Simulation summary

Task: estimate the PET-OMat-S+D3(BJ) (machine-learned potential) result for a neutral Se vacancy in Sb2SeTe2 in P21/m (40-atom cell, from the pure elements).
Answer: E$_f$ 1.50 eV

Q: What does PBEsol give for AgSn$_2$Sb in R$\bar{3}$m?
A: The electronic DOS in a window of about ±0.2 eV centered on the Fermi energy is 0.426 states/eV per atom, the avg. Fermi velocity v$_F$ is 9.523 10⁵ m/s, the polycrystalline shear modulus in the Voigt-Reuss-Hill approximation is 15.85 GPa, the aggregate Young's modulus Y (VRH) is 43.80 GPa, the single-crystal elastic constant C11 is 84.69 GPa and the single-crystal elastic constant C12 is 45.71 GPa.

Task: estimate the HSE06 result for Ca$_3$Y$_3$P$_3$TeS$_2$ in Cm.
Answer: formation energy from the elements -1.90 eV/atom

Q: What does SevenNet-0 (machine-learned potential) give for a Si$_{C}$ center in zeta-Fe2N-type ditungsten carbide (1 of 8 replaced)?
A: The substitution energy is 1.61 eV.

Task: estimate the HSE06 result for a Co$_{Cu}$ center in stannite-type Cu$_2$CdGeTe$_4$ (1 of 8 replaced) (remark: doubtful: the moment doesn't fit the electron count, so bands are partly filled on this k-mesh).
Answer: calculated largest eigenvalue gap in the neighborhood of the Fermi level 0.534 eV, calculated electronic gap between occupied and empty levels 0.000 eV, total spin magnetic moment of the cell 2.75 Bohr magnetons and maximum spin magnetic moment on a single atom 2.413 Bohr magnetons

Q: What does LAK give for double perovskite MgLa$_2$GeO$_6$?
A: The calculated largest eigenvalue gap in the neighborhood of the Fermi level is 5.189 eV and the calculated electronic gap between occupied and empty levels is 5.189 eV.

Task: estimate the WC result for a neutral Cl vacancy in Cs2PtCl2Br2 in Pmm2 (28-atom cell).
Answer: total spin magnetic moment of the cell 1 Bohr magnetons and maximum spin magnetic moment on a single atom 0.662 Bohr magnetons

Q: What does PET-OMat-S (machine-learned potential) give for Mg substituting for In (site 6 of 7) in In7P4As2Sb in Imm2 (1 in 14)?
A: The substitution energy is -0.18 eV.

Task: estimate the PBEsol result for a Se$_{P}^{×}$ center in La$_8$P$_3$Se$_5$ in R$\bar{3}$m (cell size N$_{atoms}$ = 32).
Answer: electronic DOS in a window of about ±0.4 eV centered on the Fermi energy 0.463 states/eV per atom

Task: estimate the r²SCAN result for a Si$_{As}$ center (site 4 of 4) in AlB$_3$As$_4$ in R3m (1 of 16 replaced).
Answer: unit-cell parameter a 3.492 Å, c-axis lattice parameter 35.56 Å, average of the 3 shortest interatomic distances from the doping site 2.065 Å and atomic volume change ΔΩ/Ω$_0$ -1.179 %

Q: What does r²SCAN give for Sc$_6$TeS$_4$ in C2/m?
A: The crystallographic density D$_x$ is 3.978 g/cc, the mean NN distance is 2.596 Å, the unit-cell parameter a is 6.313 Å, the b-axis length is 11.55 Å, the c-axis lattice parameter is 6.357 Å and the conventional unit cell angle β is 108.8 degrees.

Q: What does HSE06 give for the (11-20) surface of Ga4BAs3Sb2 in R3m (4.0 Å film) (remark: doubtful: it includes the strain energy of another functional's geometry)?
A: The specific surface energy is 0.48 J m-2.